SbAsN2O2 (P1) / RPA@r²SCAN / enthalpy of mixing ΔH_mix from the Cc end members SbNO and AsNO: -6.622 meV atom⁻¹